Calculated properties

We ran r2SCAN on Y5Cu2Au3Al15 (I4mm) and found that its unscreened plasma energy of free electrons is 4.16 eV, its least unscreened plasma energy over polarisations is 3.04 eV, its lowest plasmon is 14.11 eV, its plasmonic quality −ε1/ε2 at 633 nm is 0.03, its sunlight absorbed by an opaque piece is 40 % and its daylight through a 10 nm film is 18 %. When TiPd6Au5 (Cmmm) is calculated with r2SCAN, the unscreened plasma energy of free electrons is 4.37 eV, the least unscreened plasma energy over polarisations is 4.21 eV, the lowest plasmon is 23.50 eV, the plasmonic quality −ε1/ε2 at 633 nm is 0.38, the sunlight absorbed by an opaque piece is 34 % and the daylight through a 10 nm film is 18 %. When Sc2RhIrGa4 (Amm2) is calculated with r2SCAN, the unscreened plasma energy of free electrons is 4.78 eV, the least unscreened plasma energy over polarisations is 4.36 eV, the lowest plasmon is 16.06 eV, the plasmonic quality −ε1/ε2 at 633 nm is 0.24, the sunlight absorbed by an opaque piece is 42 % and the daylight through a 10 nm film is 33 %. We ran r2SCAN on Y5Co2B6 (R-3m) and found that its unscreened plasma energy of free electrons is 2.06 eV, its least unscreened plasma energy over polarisations is 1.13 eV, its lowest plasmon is 16.60 eV, its sunlight absorbed by an opaque piece is 51 %, its daylight through a 10 nm film is 20 % and its width of hyperbolic range is 0.00 eV. We ran r2SCAN on Ba2Au4Ge3Si (P-4m2) and found that its unscreened plasma energy of free electrons is 4.64 eV, its least unscreened plasma energy over polarisations is 3.20 eV, its lowest plasmon is 11.87 eV, its plasmonic quality −ε1/ε2 at 633 nm is 0.26, its sunlight absorbed by an opaque piece is 41 % and its daylight through a 10 nm film is 34 %. We ran r2SCAN on HfZrO (P21/c) and found that its unscreened plasma energy of free electrons is 2.58 eV, its least unscreened plasma energy over polarisations is 2.15 eV, its lowest plasmon is 14.67 eV, its sunlight absorbed by an opaque piece is 51 %, its daylight through a 10 nm film is 27 % and its width of hyperbolic range is 0.00 eV. We ran r2SCAN on YRh2Ge2 (I4/mmm) and found that its unscreened plasma energy of free electrons is 4.13 eV, its least unscreened plasma energy over polarisations is 3.44 eV, its lowest plasmon is 15.14 eV, its plasmonic quality −ε1/ε2 at 633 nm is 0.04, its sunlight absorbed by an opaque piece is 44 % and its daylight through a 10 nm film is 31 %. We ran r2SCAN on CaYMg14 (P-6m2) and found that its unscreened plasma energy of free electrons is 3.97 eV, its least unscreened plasma energy over polarisations is 3.20 eV, its lowest plasmon is 10.78 eV, its plasmonic quality −ε1/ε2 at 633 nm is 2.2, its sunlight absorbed by an opaque piece is 17 % and its daylight through a 10 nm film is 31 %. We ran r2SCAN on TiCuGa (P-6m2) and found that its unscreened plasma energy of free electrons is 3.60 eV, its least unscreened plasma energy over polarisations is 2.63 eV, its lowest plasmon is 15.17 eV, its sunlight absorbed by an opaque piece is 47 %, its daylight through a 10 nm film is 28 % and its width of hyperbolic range is 0.00 eV. We ran r2SCAN on Sr3Pt2Cu4 (C2/m) and found that its unscreened plasma energy of free electrons is 3.95 eV, its least unscreened plasma energy over polarisations is 3.25 eV, its lowest plasmon is 7.31 eV, its sunlight absorbed by an opaque piece is 49 %, its daylight through a 10 nm film is 37 % and its width of hyperbolic range is 0.00 eV. We ran r2SCAN on Pd5PtAs (P4/mmm) and found that its unscreened plasma energy of free electrons is 5.11 eV, its least unscreened plasma energy over polarisations is 4.41 eV, its lowest plasmon is 21.66 eV, its plasmonic quality −ε1/ε2 at 633 nm is 0.34, its sunlight absorbed by an opaque piece is 34 % and its daylight through a 10 nm film is 25 %. We ran r2SCAN on ZrPd5Au6 (Cmmm) and found that its unscreened plasma energy of free electrons is 3.99 eV, its least unscreened plasma energy over polarisations is 3.55 eV, its lowest plasmon is 21.99 eV, its plasmonic quality −ε1/ε2 at 633 nm is 0.11, its sunlight absorbed by an opaque piece is 37 % and its daylight through a 10 nm film is 20 %.